* MnP-type PdGe [Pnma], (001) surface, 12.7 Å film: DFT (PBEsol) (remark: doubtful: it includes the strain energy of another functional's geometry) surface energy per unit area 1.41 J/m²
* Ca2ZrRuO6 [I4/m]: DFT (PBE) net magnetic moment μ 0.20 μB/atom
* PdNiSi2(010) [Pmc2_1], 5.8 Å film: DFT (PBEsol) electron work function 4.35 eV
* Ag2F(10-10) [P-3m1], 5.0 Å film: SevenNet-l3i5 (machine-learned potential) surface energy per unit area 0.47 J/m²